DFT results

1. Ti$_{7}$S$_{12}$ [P-1]: r²SCAN states at the Fermi level per eV per atom of its element (Ti 3d) 0.96, states at the Fermi level per eV per atom of its element (S 3p) 0.10
2. K$_{3}$RbCs$_{2}$Br$_{6}$ [C2/m]: r²SCAN+rVV10 field gradient Vzz (Cs) -3.85 ×10²¹ V/m², field gradient's asymmetry (Cs) 0.25, quadrupole coupling size (Cs) 0.319 MHz, highest NQR line (Cs) 0.068 MHz, field gradient Vzz (Rb) -1.65 ×10²¹ V/m², field gradient's asymmetry (Rb) 0.48
3. Ga$_{2}$YbH$_{2}$ [P-3m1]: r²SCAN electrons per atom (filled shells, Yb 5d) 1.7, band centre from the Fermi level (filled shells, Yb 5d) -5.08 eV, electrons per atom (filled shells, Yb 4f) 13.8, band centre from the Fermi level (filled shells, Yb 4f) -0.40 eV, electrons per atom (filled shells, Ga 4s) 0.9, band centre from the Fermi level (filled shells, Ga 4s) -7.76 eV
4. ordered USe₁.₅S₀.₅ [C2/m, No. 12]: r²SCAN+rVV10 band centre from the valence band top (filled shells, S 3p) -3.75 eV